{"formula": "SrMnF5", "sg": "C2/c", "xc": "HISS", "remark": "not the ground state", "calculated energy of the lowest unoccupied state relative to the highest occupied state [eV]": 4.494, "largest local spin magnetic moment μ_spin [μ_B]": 3.459}